compound	symmetry	case	method	remark	result
CH2C* on Si-terminated C54-TiSi2(111)	-	-	r2SCAN+rVV10//rev-vdW-DF2	the same calculation in rev-vdW-DF2 missed its lab check	formation energy ΔEf with respect to gaseous CH4 and H2 2.65 eV
an O vacancy near the interface of amorphous Al2O3 on amorphous In3GaZn2O8	-	0.4 Å into the amorphous In3GaZn2O8 from interface 1	HISS	one site in one model; one charge is only metastable; the glass itself may hold the carrier; a lower structure may be missing; the same calculation in HSE06 missed its lab check	Fermi level above the amorphous In3GaZn2O8 VBM at which charge states +2 and 0 have equal formation energy 3.60 eV
amorphous oxide of Ga and Zn in the atomic ratio 1:5	-	Zn atom (neighbours O at 1.88 and 1.92 Å; nearest metal Zn at 2.70 Å; 1.5 Å from the defect) with the most spin in its sphere at an O vacancy (charge +1; the missing O was bonded to 1 Ga and 2 Zn; nearest metals Zn at 1.5 Å, Zn at 1.8 Å, Ga at 2.9 Å, Zn at 3.0 Å and Zn at 3.5 Å)	DFT-r2SCAN	a learned potential made the glass; it may ionize in a larger cell; this form is never the stable one in HSE06	integrated s spin density within the atom's PAW sphere 0.103 electrons; p contribution to the atom's net spin in its projector augmented-wave (PAW) sphere 0.060 electrons; d component of the site-projected spin magnetisation (PAW sphere) 0.000 electrons
diamond cubic silicon	Fd-3m	niobium interstitial, charge +2, spin 3/2, about Td symmetry, nucleus: Nb with 10 Si at 2.49 to 2.79 Å, part of the defect and with the most spin	DD-PBE0 on HSE06 geometries	sensitive to the k-mesh	spin density integrated over the atom's Voronoi cell 1.022 electrons
β-Ga2O3	C2/m	interstitial H next to interstitial O, charge +1, at a 3-fold site of O, C1 symmetry, local vibrational mode: the 4th highest of 4, a bend or wag of H across its bond to O	DFT-r2SCAN	-	¹⁶O → ¹⁸O isotope shift of the harmonic frequency for an O atom 1.01 Å from the defect H atom -5.1 1/cm
LaPt4Ge12	Im-3	r2SCAN structure	r2SCAN + Boltzmann transport with a constant mean free path	not checked against measurements	transverse orbital magnetoresistance Δρ/ρ at Bλ = 100 T nm (averaged over three axes) 6.0 %; transverse orbital magnetoresistance Δρ/ρ at Bλ = 1000 T nm (averaged over three axes) 120 %; relative resistivity change from orbital motion in a longitudinal magnetic field, averaged over three axes at Bℓ = 100 T nm 3.2 %; relative resistivity change from orbital motion in a longitudinal magnetic field, averaged over three axes at Bℓ = 1000 T nm 41 %
W	Im-3m	randomly placed interstitial B atoms, 6.0 per 100 lattice sites	r2SCAN on PBEsol geometries	-	g(EF), electronic density of states per atom at the Fermi level 0.46 states/(eV atom)
gaseous Rh(MeCp)(cod)	-	name: (1,5-cyclooctadiene)(methylcyclopentadienyl)rhodium	binary-encounter-Bethe (BEB) theory on Hartree-Fock orbitals with an ωB97M-V threshold	not checked against measurements; Hartree-Fock's electronic state may differ from DFT's	ionization rate constant Kiz for Maxwellian electrons at Te = 2 eV 1.7e-15 m³/s; ionization rate constant Kiz for Maxwellian electrons at Te = 3 eV 1e-14 m³/s; ionization rate constant Kiz for Maxwellian electrons at Te = 5 eV 5.6e-14 m³/s; ionization rate constant Kiz for Maxwellian electrons at Te = 10 eV 2.7e-13 m³/s
a-Ta2O5 with an OH site density of 4.7 sites/nm²	-	reaction [C5H7O2]* + Ru(tmm)(CO)3 → [C5H7O2]Ru(tmm)(CO)2* + CO (Ru(tmm)(CO)3 = tricarbonyl(trimethylenemethane)ruthenium) at a full inhibitor layer of acetylacetone (enol) (bound by Hacac + OH* → C5H7O2* + H2O; 3.1 per nm²), less one molecule per cell,, 1.27 nm² cell	ωB97M-V//r2SCAN+rVV10	not checked against measurements; one patch of a glass that a learned potential made; the slab has a lower form	apparent activation energy relative to the separated reactants 0.75 eV; transition-state energy relative to the adsorbed state 1.63 eV; final-state energy with products adsorbed, relative to reactants at infinite separation 0.17 eV; E(separated products) − E(separated reactants) 0.42 eV
wurtzite AlN	P63mc	Be on Al's site next to a vacancy of Al, net spin 1 μB at charge +1 and 0 μB at charge 0, in a metastable form at charge 0	HSE06 + one-dimensional multiphonon theory	the same atoms are lower as another defect; depends on where the coupling is taken; such values missed their lab check badly, and real capture can be far faster	direct NMP hole capture cross section, 300 K, charge state 0 1.7e-18 cm²; direct NMP hole capture cross section, 150 K, charge state 0 1.9e-18 cm²; direct NMP hole capture cross section, 450 K, charge state 0 2e-18 cm²; direct multiphonon rate coefficient for hole capture at room temperature into the defect with initial charge q = 0 1.5e-11 cm³/s; local Arrhenius activation energy of the cross-section for capturing a hole at charge 0, near 300 K 0.00 eV
the aqueous cleavage of the Si-O bond of Si(OH)3-OSiH3 (a cluster model of SiO2) by F⁻	-	1 further explicit water, etchant at 1 mol/L, associative path	ωB97M-V/SMD//B3LYP-D4	this method missed its lab check; with so few waters the separated reactants lie too high, so the etchant seems too reactive	electronic energy of the reactant complex relative to the isolated reactants -64.6 kJ/mol; electronic energy of the Si–F bond-forming first transition state with respect to the separated reactants -54.2 kJ/mol; adduct-intermediate electronic energy measured from the reactants at infinite separation -73.9 kJ/mol; Eel(TS2, Si–O cleavage) − Eel(separated reactants) -33.3 kJ/mol; ΔEel(separated reactants → product complex) -47.2 kJ/mol
SiI2N(CH3)2 bound to the silicon-terminated (10-11) face of hexagonal-phase MoSi2	-	-	r2SCAN+rVV10//rev-vdW-DF2	the same calculation in rev-vdW-DF2 missed its lab check	E_form relative to CH4, NH3, SiH4, HI and H2 gases -1.44 eV